Computed values

* one Ca atom on free-standing monolayer 1H-MoS2 with O in place of both S atoms of one column, at the transition state for passing through: r²SCAN+rVV10 distance from the sheet's mid-plane 0.00 Å, Bader partial charge of calcium 1.29 e, Hirshfeld magnetic moment of Ca 0.00 μ_B, total magnetization 0.0 μ_B, nearest-neighbor Ca–O distance 2.09 Å, nearest-neighbor Ca–Mo distance 2.36 Å
* Ta adatom on freestanding 1H-MoS2 (monolayer, ε = 6% biaxial tension) with one S vacancy on each side, nearest to each other, adsorbed state, relaxed: r²SCAN+rVV10 (remark: this method missed its lab check) distance from the sheet's mid-plane 1.41 Å
* one Si atom on suspended graphene with a hexagonal hexavacancy whose 6 edge carbons are substituted with O, at its most stable site: r²SCAN+rVV10 (remark: bonds of the sheet break open) distance from the midplane of the sheet 1.19 Å, AIM atomic charge q(Si) 1.52 e, atomic magnetic moment of Si, integrated over the PAW sphere 0.00 μ_B, minimum guest-to-sheet silicon–oxygen distance r_min 1.65 Å, minimum guest-to-sheet silicon–carbon distance r_min 1.88 Å, maximum atomic displacement in the sheet 1.93 Å
* one Br atom on free-standing graphene with a divacancy whose 4 rim atoms are replaced by N and O in turn, at the transition state for permeation: r²SCAN+rVV10 (remark: bonds of the sheet break open) distance from the midplane of the sheet 0.31 Å, AIM atomic charge q(Br) 0.20 e, atomic magnetic moment of Br, integrated over the PAW sphere 0.00 μ_B, minimum guest-to-sheet bromine–carbon distance r_min 1.87 Å, maximum atomic displacement in the sheet 3.28 Å, energy cost of deforming the sheet 4.67 eV